* triclinic SrMnNpO5 (#2): r2SCAN+U mean Bader basin volume V_Bader of Sr 17.3 Å³, mean Bader basin volume V_Bader of Mn 12.3 Å³, mean Bader basin volume V_Bader of Np 14.1 Å³, mean Bader basin volume V_Bader of O 15.6 Å³
* inverse Heusler Fe2CoSi (F-43m): r2SCAN mean atomic volume 10.8 Å³/atom